Computed values

Within GGA-PBEsol, MgCu2-type Zn2Zr is found to have a resistivity at 300 K of 67.5 μΩ cm.